Computed values

We ran GGA-PBEsol on neutral interstitial carbon (C_i) in Ca2Ni4ZnP3 (space group No. 115) (30-atom supercell, referenced to the pure elements) and found that its energy of formation is 2.27 eV.
We ran HSE on a neutral Pt-on-Pd antisite in Ti2Pt3Pd3 (space group P63/mmc) (48-atom cell, from the pure elements) (remark: doubtful: it includes the strain energy of another functional's geometry) and found that its energy of formation is -0.23 eV.
When a neutral missing cesium atom (V_Cs) in CsNa2SbSe4 (space group No. 121) (32-atom supercell, referenced to the pure elements) is calculated with AM05 (remark: doubtful: it includes the strain energy of another functional's geometry), the energy of formation is 4.14 eV.
We ran GGA-PBEsol on neutral gallium on the aluminum site (Ga_Al) (next to 4 Ag, 7 Al and 1 Ga) in Ag2GaAl6 (space group No. 12) (27-atom supercell, referenced to the pure elements) and found that its energy of formation is -0.01 eV.
We ran r²SCAN on a neutral Ag-on-Au antisite (next to 1 Ag and 7 In) in Au3Ag2In4 (space group P3m1) (36-atom cell, from the pure elements) and found that its energy of formation is 0.77 eV.
We ran SOGGA on neutral interstitial oxygen (O_i) in HfTaNbN3 (space group No. 156) (48-atom supercell, referenced to the pure elements) (remark: doubtful: it includes the strain energy of another functional's geometry) and found that its energy of formation is 0.41 eV.
We ran r²SCAN on a neutral missing copper atom (V_Cu) (site 1 of 2) in Cu4ZnAl3 (space group No. 51) (32-atom supercell, referenced to the pure elements) and found that its energy of formation is 0.53 eV.
We ran r2SCAN+SOC on a neutral In-on-Ca antisite (14-fold site) in Ca5InGa2 (space group Fmmm) (32-atom cell, from the pure elements) (remark: doubtful: it includes the strain energy of another functional's geometry) and found that its energy of formation is -0.21 eV.
We ran SG4 on a neutral missing lanthanum atom (V_La) (next to 2 Ge, 1 P and 3 Te) in La6GeP2Te3 (space group No. 2) (36-atom supercell, referenced to the pure elements) (remark: doubtful: it includes the strain energy of another functional's geometry) and found that its energy of formation is 4.47 eV.
We ran r²SCAN on a neutral missing tellurium atom (V_Te) (site 2 of 2) in Cd5STe4 (space group No. 119) (30-atom supercell, referenced to the pure elements) and found that its energy of formation is 2.89 eV.
When neutral tantalum on the titanium site (Ta_Ti) in Ti2TaMoS8 (space group No. 44) (24-atom supercell, referenced to the pure elements) is calculated with MACE-MPA-0 (machine-learned potential) (remark: doubtful: it includes the strain energy of another functional's geometry), the energy of formation is -0.03 eV.
We ran GGA-PBEsol on a neutral missing zinc atom (V_Zn) in PtZn3 (space group No. 221) (supercell of 32 atoms, under zinc-rich conditions) and found that its energy of formation is 0.88 eV.